gaseous SbH2(OiPr), name: dihydrido(isopropoxo)antimony
functional: ωB97M-V//ωB97X-D3(BJ)
remark: not checked against measurements; the ion is at best metastable
adiabatic ionization energy: 8.76 eV

NiAl (nickel monoaluminide) (Pm-3m), C atoms randomly occupying interstitial sites, 2.8 per 100 lattice sites, initial site selected by a machine-learning potential
functional: DFT-PBEsol
remark: the interstitials may not be on their most stable site; many interstitials left their starting site
typical distance from C to the nearest C: 4.70 Å
typical distance from C to the nearest Al: 2.03 Å
typical distance from C to the nearest Ni: 1.81 Å
typical distance from Al to the nearest Al: 2.82 Å
typical distance from Al to the nearest Ni: 2.45 Å
typical distance from Ni to the nearest Ni: 2.81 Å

a-BN with sp² hybridization, one H2 molecule, energetically preferred site in one glass model, centered 2.99 Å from the nearest atom of the unperturbed network, closest approach H–N at 2.99 Å, guest at rest
functional: r²SCAN+rVV10
remark: the glass is a bond-switching model; for the intact gas, which may also react with the glass
harmonic wavenumber of the guest with the glass held still (highest mode): 4320 cm-1
harmonic wavenumber of the guest with the glass held still (2nd highest mode): 290 cm-1
harmonic wavenumber of the guest with the glass held still (3rd highest mode): 240 cm-1
harmonic wavenumber of the guest with the glass held still (4th highest mode): 190 cm-1
harmonic wavenumber of the guest with the glass held still (5th highest mode): 140 cm-1

zinc blende SiGe (F-43m), P_Ge–Vac_Si complex, an ordered alloy, charge -2, spin 1/2, about Cs symmetry, nucleus: P with 3 Si at 2.30 Å, part of the defect, 3.66 Å from the atom with the most spin
functional: DD-PBE0 on HSE06 geometries
remark: the isotropic part lacks core polarization
isotropic ³¹P hyperfine coupling a: -6.21 MHz
axial ³¹P hyperfine coupling b (A∥ = a + 2b): -0.58 MHz

a-InGaZnO4 (cooling rate 3 K/ps), H atom (of a hydroxyl; nearest O at 0.987 and 2.00 Å; its O has Zn at 2.01 Å (which has 4 O), In at 2.28 Å (6 O), In at 2.30 Å (5 O)) at interstitial H (charge +1; as a hydroxyl; nearest metals Zn at 2.4 Å, In at 2.6 Å, In at 2.7 Å, Zn at 2.9 Å and Zn at 3.0 Å)
functional: HSE06 on r²SCAN geometries
remark: such values missed their lab check, which had only other elements; a learned potential made the glass
quadrupole coupling C_Q of ²H: 0.236 MHz
field-gradient asymmetry η: 0.04

bare W(110) slab, (cyclopentadienyl)tris(dimethylamido)hafnium adsorbed on a full inhibitor layer of benzotriazole (bound by benzotriazole → C6H5N3*; 2.0 per nm²), in-plane cell area 1.48 nm², pressure of the gas 10 Pa
functional: transition-state theory on rev-vdW-DF2//r²SCAN+rVV10
remark: not checked against measurements; the adsorbed precursor has a lower state, perhaps behind a barrier; with estimated vibrations
log10 of the equilibrium fractional coverage by the intact molecule, ignoring reactions (250 °C): -6.1

gas-phase dissociation n-C3F7I⁻ → C2F5 + CF2I⁻, parent molecule: heptafluoro-1-iodopropane
functional: ωB97M-V//ωB97X-D3(BJ)
remark: not checked against measurements
dissociation energy at 0 K: 2.64 eV

a free-standing (011) film of 8 cation layers cut from polar orthorhombic (Pca21) ZrO2, polar axis c, 1×2 cell, with 3 × (OH⁻ added on the positive face and H⁺ added on the negative face) per 76 Å² cell
functional: one-shot HSE06 on r²SCAN+rVV10 orbitals and geometries
remark: this method missed its lab check; it may have no barrier to the lower form; sensitive to the arrangement of H; only metastable; the k-mesh can miss a band edge
ionisation energy (from the bulk band edge, polarization's positive face): 7.34 eV
ionisation energy (from the bulk band edge, polarization's negative face): 7.37 eV

Ru(Me-amd)2(CO)2 adsorbed on Ru(0001) precovered with 5.0 H per nm², 1.59 nm² cell, Me-amd: N,N'-dimethylacetamidinate
functional: rev-vdW-DF2
remark: the search may have missed a lower arrangement of the layer
C-C bond length within the adsorbate: 1.50 Å
Ru-C bond length within the adsorbate: 2.06 Å
C-O bond length within the adsorbate: 1.26 Å

gas-phase reaction AlH(CH3)Cl → AlH(CH3) + Cl
functional: a collision-limit estimate on ωB97M-V//PBE0-D3(BJ) with Lindemann falloff
remark: not checked against measurements
log10 of an upper bound on the rate constant in s⁻¹ (300 °C, in 100 Pa of N2): -30.6

densified a-SiO2, one Ar atom
functional: r²SCAN+rVV10
remark: not checked against measurements; the glass is a bond-switching model
barrier to permeation (highest point of the easiest path through the glass, relative to the free gas, median over 5 cells): 2.20 eV
barrier to permeation with zero-point energy (highest point of the easiest path through the glass, relative to the free gas, median over 5 cells): 2.23 eV
barrier to diffusion (highest point of the easiest path through the glass, relative to the lowest site, median over 5 cells): 2.17 eV
barrier to diffusion with zero-point energy (highest point of the easiest path through the glass, relative to the lowest site, median over 5 cells): 2.19 eV

hexagonal gallium mononitride, N_i center, charge +1, Cs symmetry, local vibrational mode: the highest of 2, mainly a stretch of N-N
functional: PBEsol at r²SCAN's lattice
harmonic wavenumber: 1494 cm-1

MgO (Fm-3m), N on O's site next to a vacancy of O, in its lowest form at each charge
functional: DFT-HSE06
remark: the supercell may bias an open shell's anisotropy; not checked against measurements
lowest principal value of the elastic dipole (positive if it expands the crystal) (charge 0): 4.8 eV
middle principal value of the elastic dipole (positive if it expands the crystal) (charge 0): 6.2 eV
highest principal value of the elastic dipole (positive if it expands the crystal) (charge 0): 6.6 eV

intermediate of the gas-phase ligand exchange Mo(N(CH3)2)4 + BH3 → MoH(N(CH3)2)3 + BH2N(CH3)2, on the singlet surface, new bonds made with the old ones still present
functional: ωB97X-V
Mo-B distance (additional bond between the two reactants): 2.54 Å
Mo-B Mayer bond order (additional bond between the two reactants): 0.14
total Hirshfeld charge on the first reactant's atoms: 0.31 e

F_O in a-Ga2O3, in place of an O atom that had three Ga nearest neighbors at 1.83, 1.90 and 1.93 Å
functional: HISS
remark: a learned potential made the glass; not checked against measurements; one site in one model
reaction energy of filling the O vacancy (negative if favourable) (from ½F2, charge 0 when empty and +1 when filled, Fermi level at the conduction band minimum): -3.39 eV
reaction energy of filling the O vacancy (negative if favourable) (from ½F2, charge +2 when empty and +1 when filled, Fermi level at the conduction band minimum): -6.17 eV

amorphous Al2O3 surface with an OH density of 7.2 nm⁻², reaction O-H* + MoCl5 → O-MoCl4* + HCl at a full inhibitor layer of 1,3-diisopropylimidazol-2-ylidene (bound by IiPr → IiPr*; 0.9 per nm²), in-plane cell area 1.11 nm², pressure of the gas 10 Pa
functional: transition-state theory on optB88-vdW//r²SCAN+rVV10
remark: not checked against measurements; one patch of a glass that a learned potential made; the slab has a lower form; with estimated vibrations
Arrhenius activation energy of the reaction from the adsorbed state (400 °C): 0.56 eV
log10 of the rate constant of the reaction from the adsorbed state in s⁻¹ (400 °C): 9.0
log10 of the reverse rate constant in s⁻¹ (400 °C): 6.3
log10 of the reaction probability per collision (400 °C): 0.0

NH2/NH-terminated amorphous Si3N4 (4.3 NH2/nm², 4.3 NH/nm²), reaction [C4H7O2]* + Mo(CO)6 → [C4H7O2]Mo(CO)5* + CO at a full inhibitor layer of butanoic acid (bound by nPrCOOH + NH2* → C4H7O2* + NH3; 4.3 per nm²), 1.16 nm² supercell
functional: r²SCAN+rVV10
remark: not checked against measurements; its edge-sharing tetrahedra may be unusually reactive; one patch of a glass that a learned potential made; the slab has a lower form
transition-state energy (relative to the separated reactants): 0.88 eV
activation barrier (from the adsorbed state): 1.39 eV
reaction energy (from the separated reactants to the adsorbed products): 0.34 eV
reaction energy (from the separated reactants to the separated products): 0.36 eV

bare Ge(001)-(2×1) surface, biaxial strain −3.0%, reaction Ge2H6(g) → GeH3* + GeH3* (dissociative adsorption; the two halves go to facing atoms of two dimer rows) at whichever two nearby dimer atoms give the lowest path (bare Ge and bare Ge), 2.41 nm² surface cell
functional: RPBE//r²SCAN+rVV10
remark: not checked against measurements
adsorption energy before reaction (negative if bound): 0.21 eV
reaction energy (from the separated reactants to the product): -0.50 eV

F on O's site in amorphous Ga-Zn oxide (Ga:Zn = 1:1), at an O site originally bonded to Ga at 1.89 Å, Zn at 1.94 Å, Zn at 1.97 Å, Zn at 2.05 Å
functional: DD-PBE0
remark: a learned potential made the glass; not checked against measurements; one site in one model; includes a lasting rearrangement of the glass
transition level below conduction band (+1/-1): 0.63 eV

amorphous HfO2 surface with an OH density of 6.7 nm⁻², HfCl4 adsorbed on a full inhibitor layer of (dimethylamino)trimethylsilane (bound by SiMe3(NMe2) + H* → SiC3H9* + C2H7N; 2.5 per nm²), less one molecule per cell,, in-plane cell area 1.19 nm², pressure of the gas 10 Pa
functional: transition-state theory on ωB97M-V//r²SCAN+rVV10
remark: not checked against measurements; one patch of a glass that a learned potential made; with estimated vibrations
log10 of the equilibrium fractional coverage by the intact molecule, ignoring reactions (250 °C): 0.0

the gas-phase dissociation SnCl4⁻ → SnCl3 + Cl⁻
functional: ωB97M-V//ωB97X-D3(BJ)
remark: not checked against measurements
dissociation energy at 0 K: 2.40 eV

hcp elemental sodium, cell and coordinates from the r²SCAN meta-GGA
functional: LAK
product ρλ of resistivity and mean free path (constant mean free path, along a): 14.3 ×10⁻¹⁶ Ω m²
product ρλ of resistivity and mean free path (constant mean free path, along c): 14.3 ×10⁻¹⁶ Ω m²
product ρλ of resistivity and mean free path (constant mean free path, from the conductivity's mean over directions): 14.3 ×10⁻¹⁶ Ω m²

Ta–N bond cleavage in TaO(OH)2-NHTaO(OH)2 (a cluster model of an oxidized tantalum nitride surface) by HF2⁻ in aqueous solution, extra explicit waters: 3, etchant: 1 M, path: new group binds to the metal first
functional: r²SCAN-D4/SMD//B3LYP-D4
remark: this method missed its lab check; the metal has fewer neighbors than in many solids, so may react far more easily than its film; the metal may hold too few waters; ωB97M-V's barriers on metals are below measured ones; forms with a further bridge, which can be much lower, were left out
Gibbs energy barrier at 25 °C (largest rise from the reactants or any minimum reached first): 45.6 kJ/mol
log10 of the Eyring rate per bond in s⁻¹ (25 °C, 1 mol/L of etchant): 4.8

the aqueous cleavage of the Si-N bond of Si(CH3)2(NH2)-NHSiH3 (a cluster model of SiCN) by water, 3 further explicit waters, in pure water, direct path with no adduct
functional: ωB97M-V/C-PCM//B3LYP-D4
remark: this method missed its lab check; a lower path may exist; ωB97M-V's Si-N barriers are far below those from measured etch rates
Gibbs energy barrier at 25 °C (largest rise from the reactants or any minimum reached first): 131.8 kJ/mol
log10 of the Eyring rate per bond in s⁻¹ (25 °C, in pure water): -10.3

a free-standing (101) film of 6 cation layers cut from tetragonal (P42/nmc) HfO2, indexed on a 3.6 × 3.6 × 5.2 Å cell, bare, doped with 1 Ta for Hf and 1 N for O per 45 Å² cell, dopants in the second cation layer
functional: PBEsol on r²SCAN+rVV10 geometries
remark: not checked against measurements; includes the doped film's leaving its phase
solution energy (taking up monoclinic TaON and giving off monoclinic HfO2): -0.294 eV per Ta
change on doping in the vacuum-level step (face near the dopants minus far face): -2.35 eV

gas-phase dissociative electron attachment e⁻ + YMe2(OH) → YMe2 + OH⁻
functional: r²SCAN-D4//ωB97X-D3(BJ)
remark: not checked against measurements
thermochemical threshold energy at 0 K: 3.62 eV

amorphous In-Ga-Zn oxide (In:Ga:Zn = 2:1:1), O atom (bonded to 1 In, 1 Ga and 1 Zn; 2.66 Å from the defect) at interstitial H (charge -1; as a hydroxyl; nearest metals Zn at 2.4 Å, Ga at 2.9 Å, In at 2.9 Å, In at 2.9 Å and In at 3.0 Å)
functional: DFT-r2SCAN
remark: not checked against measurements; a learned potential made the glass; it may ionize in a larger cell; metals trap two of the electrons, and in HSE06 such forms are almost never as stable as charge +1; without the cell's charged background, about 0.2 eV higher per unit of positive charge; with the core hole its sign may differ
initial-state O 1s binding-energy shift (relative to its element's mean in the defect-free film): -0.46 eV
initial-state O 1s binding-energy shift (relative to the same atom without the defect): -0.51 eV

TiN (titanium(III) nitride) (Fm-3m), under [100] uniaxial tensile stress
functional: DFT-r2SCAN
Young's modulus (at small strain): 585 GPa

ZnF2(110) with one added ZnF2 unit, added Zn atom (originally bonded to 5 F) carrying 2 Cl (the surface has 2 F fewer), 1.65 nm² surface cell
functional: r²SCAN+rVV10
Bader charge of the Zn atom: 1.33 e
total Bader charge of the ligands: -1.16 e
outward displacement of the Zn atom: 0.12 Å
length of the Zn atom's shortest bond to the surface: 2.08 Å
number of the Zn atom's remaining bonds to the surface: 3

(N2)_i in amorphous In–Ga–Zn–O (In:Ga:Zn = 4:2:3), site beside a cavity, molecular N2 when q = 0, no metal–N bond at either end, n-type limit with EF at the CBM, vs. N2 gas
functional: DFT-r2SCAN
remark: a learned potential made the glass; not checked against measurements; without dispersion; one site in one model
formation energy (charge 0): 1.42 eV

N(CH3)2/TiSi(210) adsorption system (Si-terminated surface, crystal axes chosen so that b < c < a)
functional: r²SCAN+rVV10//rev-vdW-DF2
remark: the same calculation in rev-vdW-DF2 missed its lab check
formation energy (against CH4(g), NH3(g) and H2(g)): 1.27 eV

amorphous HfO2/amorphous In3GaZn2O8 heterostructure, In atom (bonded to 5 O at 2.06 to 2.20 Å; 2.6 Å from the defect's centre; 3.2 Å into the amorphous In3GaZn2O8 from the interface) at N on O's site with added H (charge +3; spin moment 1 μB; 1.8 Å into the amorphous In3GaZn2O8 from the interface) in a stack
functional: r²SCAN ΔSCF on HSE06 geometries
remark: atoms' shifts narrowly missed their lab check; one small model of the interface; the mean of any spin-split line; includes a wider rearrangement of the stack; atoms move off their sites; a lower structure may be missing
core-level In 3d binding-energy shift (relative to the same atom without the defect): 0.73 eV